Compound & Space group & System & Method & Remark & Specific surface energy [J m-2] \\
\hline
rhombohedral InGa$_{3}$BP$_{5}$ & R3m & (11$\bar{2}$0) facet, film 3.8 angstroms in thickness & r2SCAN+SOC & doubtful: it includes the strain energy of another functional's geometry & 0.48 \\
orthorhombic BaAu$_{2}$GeTe$_{4}$ & I222 & (010) facet, film 11.9 angstroms in thickness & PBEsol+D3(BJ) & doubtful: it includes the strain energy of another functional's geometry & 0.48 \\
tetragonal MgCdZn$_{2}$O$_{4}$ & I$\bar{4}$m2 & (100) facet, film 6.6 angstroms in thickness & DFT-HSE06 & - & 0.59 \\
rhombohedral Ti$_{2}$VMo$_{2}$ & R$\bar{3}$m & (0001) facet, film 18.0 angstroms in thickness & DFT-PBEsol & - & 2.52 \\
tetragonal Ti$_{2}$Co$_{2}$Cu & P4/mbm & (100) facet, film 6.7 angstroms in thickness & DFT-r2SCAN & - & 2.39 \\
hexagonal Ir$_{2}$B$_{3}$ & P6$_{3}$/mmc & (10$\bar{1}$0) facet, film 5.4 angstroms in thickness & r2SCAN+D3(BJ)-ATM & - & 1.88 \\
orthorhombic CdHg$_{2}$Te$_{3}$ & F222 & (110) facet, film 4.5 angstroms in thickness & DFT-HSE06 & doubtful: it includes the strain energy of another functional's geometry & 0.09 \\
tetragonal Ni$_{7}$Al & I4/mmm & (100) facet, film 5.2 angstroms in thickness & DFT-HSE06 & doubtful: it includes the strain energy of another functional's geometry & 1.75 \\
tetragonal MgRuGa & I4mm & (110) facet, film 11.2 angstroms in thickness & PET-MAD-S 1.6 (machine-learned potential) & - & 1.61 \\
monoclinic ScSe$_{2}$ & C2/m & (001) facet, film 20.9 angstroms in thickness & DFT-PBEsol & - & 0.40 \\
orthorhombic Sc$_{2}$ZrCoCu$_{2}$Al$_{3}$ & Amm2 & (010) facet, film 22.6 angstroms in thickness & DFT-r2SCAN & - & 1.62 \\
Ag2SiSe3 & Cmc21 & (100) surface, 18.0 Å film & DFT-HSE06 & - & 0.09 \\
hexagonal VRu$_{3}$ & P6$_{3}$/mmc & (0001) facet, film 6.3 angstroms in thickness & DFT-PBEsol & - & 2.71 \\
arsenopyrite-type FeAsTe & - & (100) facet, film 11.2 angstroms in thickness & DFT-PBEsol & - & 1.00 \\
cubic TaMn$_{2}$Ge & Fm$\bar{3}$m & (110) facet, film 8.3 angstroms in thickness & DFT-r2SCAN & - & 1.55 \\
trigonal LaZn$_{2}$As$_{2}$ & P$\bar{3}$m1 & (10$\bar{1}$1) facet, film 9.7 angstroms in thickness & r2SCAN+rVV10 & doubtful: it includes the strain energy of another functional's geometry & 0.69 \\
monoclinic AlAsO$_{4}$ & P2$_{1}$ & (100) facet, film 8.9 angstroms in thickness & optPBE-vdW & doubtful: it includes the strain energy of another functional's geometry & 1.80 \\
tetragonal La$_{4}$Ag$_{3}$Cu & P4/mmm & (110) facet, film 5.2 angstroms in thickness & DFT (LDA) & doubtful: it includes the strain energy of another functional's geometry & 0.92 \\
orthorhombic TaRh$_{2}$ & Pnma & (001) facet, film 4.1 angstroms in thickness & PET-OMAD-S (machine-learned potential) & - & 2.46 \\
Ag2CdSiSeTe3 & Cm & (010) surface, 8.8 Å film & PET-OMat-S+D3(BJ) (machine-learned potential) & - & 0.48 \\
orthorhombic Pb$_{2}$CdS$_{3}$ & Immm & (100) facet, film 8.0 angstroms in thickness & DFT-PBEsol & - & 0.46 \\
monoclinic Mn$_{2}$Pd$_{3}$Au$_{6}$ & C2/m & (001) facet, film 9.8 angstroms in thickness & PET-OMat-S (machine-learned potential) & - & 1.26 \\
L12 Mn3Sb & Pm-3m & (111) surface, 8.7 Å film & DFT (LDA) & doubtful: it includes the strain energy of another functional's geometry & 0.99 \\
monoclinic Fe$_{10}$Si & C2/m & (100) facet, film 9.9 angstroms in thickness & DFT-r2SCAN & - & 2.70 \\
trigonal PdTl$_{2}$F$_{6}$ & P$\bar{3}$m1 & (10$\bar{1}$1) facet, film 10.4 angstroms in thickness & DFT-r2SCAN & - & 0.18 \\
orthorhombic GdSeO$_{3}$Cl & Pnma & (010) facet, film 7.0 angstroms in thickness & DFT-PBEsol & - & 0.37 \\
tetragonal CaWO$_{4}$ & I4$_{1}$/amd & (100) facet, film 3.7 angstroms in thickness & DFT-r2SCAN & - & 0.47 \\
rhombohedral Ti$_{2}$In$_{2}$N & R$\bar{3}$m & (11$\bar{2}$0) facet, film 7.8 angstroms in thickness & DFT-HSE06 & doubtful: it includes the strain energy of another functional's geometry & 1.30 \\
cubic Rb$_{3}$RhH$_{6}$ & Fm$\bar{3}$m & (110) facet, film 9.1 angstroms in thickness & optB86b-vdW & doubtful: it includes the strain energy of another functional's geometry & 0.50 \\
hexagonal NbNi$_{2}$Al & P6$_{3}$/mmc & (10$\bar{1}$0) facet, film 10.4 angstroms in thickness & DFT-HSE06 & doubtful: it includes the strain energy of another functional's geometry & 3.01 \\
LaYPS & R3m & (11-20) surface, 6.1 Å film & r2SCAN+D3(BJ)+SOC & doubtful: it includes the strain energy of another functional's geometry & 1.50 \\
LaNi2GeN & Cmcm & (100) surface, 5.5 Å film & PET-OMat-S (machine-learned potential) & - & 1.43 \\